Simulation summary

1. C$_2$CrTa (R$\bar{3}$m), moments aligned ferromagnetically: PBEsol E$_{form}$ -0.24 eV per atom
2. cubic AlLaO$_3$ (Pm$\bar{3}$m): LDA (remark: doubtful: it includes the strain energy of another functional's geometry) E$_{form}$ -3.65 eV per atom; vs experiment: AlLaO3 (perovskite, R-3c): formation enthalpy -1801.6 kJ/mol (298 K)
3. Co$_6$Ni$_5$Ru$_3$ (P3m1): PBEsol E$_{form}$ 0.10 eV per atom
4. Al$_2$As$_4$InLu (P4/mmm): PBEsol E$_{form}$ -0.40 eV per atom
5. Al$_2$GdHo$_2$ (Pnnm): PBE+U E$_{form}$ -0.31 eV per atom
6. LuO$_4$Ta (Pnc2): LDA (remark: doubtful: it includes the strain energy of another functional's geometry) E$_{form}$ -3.66 eV per atom
7. Ag$_2$AlGaTe$_4$ (I$\bar{4}$): MS2 E$_{form}$ -0.30 eV per atom
8. PdV$_3$Zn$_8$ (P4/mmm): MACE-MPA-0 (machine-learned potential) (remark: not the ground state) E$_{form}$ -0.06 eV per atom
9. Au$_3$Cd (Pm$\bar{3}$m): PET-OMat-S (machine-learned potential) E$_{form}$ -0.14 eV per atom
10. cubic BiRb$_3$: SevenNet-0 (machine-learned potential) E$_{form}$ -0.29 eV per atom
11. PdPtSi$_4$Ti$_2$ (Pm): PBE (remark: doubtful: it includes the strain energy of another functional's geometry) E$_{form}$ -0.50 eV per atom
12. MoS$_2$Te$_2$W (P$\bar{6}$m2): LDA E$_{form}$ -0.54 eV per atom
13. CoGe$_2$Pd (P2$_1$): PBE (remark: doubtful: it includes the strain energy of another functional's geometry) E$_{form}$ -0.18 eV per atom
14. Cs$_2$I$_6$Zr (Fm$\bar{3}$m): PBEsol E$_{form}$ -1.48 eV per atom
15. WRe3O12 (Pmm2): r²SCAN+rVV10 (remark: doubtful: it includes the strain energy of another functional's geometry) E$_{form}$ -1.72 eV per atom
16. PbTi2SnO6 (P4/mmm): r²SCAN+rVV10 (remark: doubtful: it includes the strain energy of another functional's geometry) E$_{form}$ -2.56 eV per atom
17. WIrO4 (Pmmm): PBE E$_{form}$ -1.30 eV per atom
18. FeNiO$_5$Ti (Amm2): PBEsol E$_{form}$ -1.76 eV per atom
19. Ga$_2$SeTe$_3$Tl$_2$ (Pma2): PBEsol E$_{form}$ -0.37 eV per atom
20. La$_2$O$_9$Sc$_3$Y (P3m1): r²SCAN E$_{form}$ -3.66 eV per atom
21. MgSe$_2$Zn (P3m1): MACE-MPA-0+D3(BJ) (machine-learned potential) E$_{form}$ -0.95 eV per atom
22. Mo$_2$TaW (Fm$\bar{3}$m): SevenNet-0 (machine-learned potential) E$_{form}$ -0.23 eV per atom
23. CdPbSSe (Pmm2): PBE E$_{form}$ -0.47 eV per atom
24. HfO$_4$Sn (Cmmm): AM05 (remark: doubtful: it includes the strain energy of another functional's geometry) E$_{form}$ -2.56 eV per atom
25. SnTi$_3$ (Pm$\bar{3}$m): MS2 E$_{form}$ -0.34 eV per atom
26. Ag$_2$CuSn (P3m1): PBE+rVV10L (remark: doubtful: it includes the strain energy of another functional's geometry) E$_{form}$ 0.15 eV per atom
27. GeHg$_2$ (I4$_1$/amd): PET-OMat-S (machine-learned potential) (remark: doubtful) E$_{form}$ 0.44 eV per atom
28. Al$_3$GaPd$_4$ (R3): PET-MAD-S 1.6 (machine-learned potential) E$_{form}$ -0.87 eV per atom
29. Al3PAs2 (Imm2): LDA (remark: doubtful: it includes the strain energy of another functional's geometry) E$_{form}$ -0.51 eV per atom
30. MoN$_2$V (P6$_3$/mmc): AM05 (remark: doubtful: it includes the strain energy of another functional's geometry) E$_{form}$ -0.94 eV per atom
31. WVO4 (Cmmm): PBEsol (remark: doubtful: it includes the strain energy of another functional's geometry) E$_{form}$ -2.19 eV per atom
32. CuAu-I-type MnPt: LDA (remark: doubtful: the run may have ended in a false, metastable or unconverged electronic or spin state) E$_{form}$ -0.22 eV per atom